Computed values

1. a-InGaZnO₄ (low density, 5.53 g/cc), O atom (bonded to 2 Ga and 2 Zn; 3.84 Å from the defect) at an O vacancy (charge +2; the missing O was bonded to 1 In, 2 Ga and 1 Zn; nearest metals Ga at 2.1 Å, Ga at 2.2 Å, In at 2.5 Å, Zn at 2.8 Å and Ga at 3.7 Å): LAK on r2SCAN geometries (remark: such values missed their lab check; a learned potential made the glass) ¹⁷O QCC (C_Q) -3.16 MHz